Calculated properties

We ran HSE06-D3(BJ)//r2SCAN+rVV10 on the reaction O-SiH3* + H2O + H2O → O-SiH2(OH)* + H2 + H2O (co-reactant's ligand exchange; following O-H* + SiH3(NiPr2) → O-SiH3* + HNiPr2; the grafted Si is bonded to one O of the surface) on OH-terminated α-cristobalite SiO2(101), 4.9 single SiOH/nm² (1.63 nm² cell) (remark: r2SCAN+rVV10 missed its lab check on barriers; a higher saddle may lie on the way) and found that its E_a (relative to the adsorbed state) is 1.35 eV, its transition-state energy relative to the separated reactants is -0.02 eV and its reverse activation energy from the adsorbed products is 1.66 eV.
When the reaction [C2H6N]* + Ru(C6H6)(chd) → [C2H6N]Ru(C6H6)* + chd (Ru(C6H6)(chd) = (benzene)(1,3-cyclohexadiene)ruthenium) at a full inhibitor layer of bis(dimethylamino)dimethylsilane (bound by SiMe2(NMe2)2 → SiC4H12N* + C2H6N*; 1.1 per nm²) on clean TiN(100) (1.78 nm² cell) is calculated with optB88-vdW//r2SCAN+rVV10 (remark: not checked against measurements; from a constrained structure, not a true saddle; its electronic state is in doubt; the true top may be higher), the activation energy E_a referenced to the adsorbed state is 2.60 eV.
When the reaction GeH4(g) + H* → GeH3* + H2(g) (exchange with a surface group; the molecule's Ge atom gives one of its own H atoms to the leaving group, and takes the surface's) at a surface Si atom on H-covered Si(001)-2×1, with one Ge atom just under the site (2.36 nm² cell) is calculated with ωB97M-V//r2SCAN+rVV10 with a CCSD(T) cluster correction (remark: not checked against measurements; a lower path may exist), the E_a (relative to the adsorbed state) is 2.24 eV, the transition-state energy relative to the separated reactants is 1.97 eV, the reverse activation energy from the adsorbed products is 2.33 eV and the overall energy barrier including desorption (largest rise from any state to a later one) is 2.24 eV.
When the etch step *AlCl + *OH + HCl(g) → *AlCl-Cl + H2O(g) (HCl turning OH into H2O) on chlorinated α-Al2O3(0001), with 5.1 terminal Cl and 5.1 bridging OH per nm² (1.37 nm² cell) is calculated with ωB97M-V//r2SCAN+rVV10 (remark: not checked against measurements), the activation energy E_a, referenced to the adsorbed state is 1.53 eV and the transition-state energy relative to the separated reactants is 1.39 eV.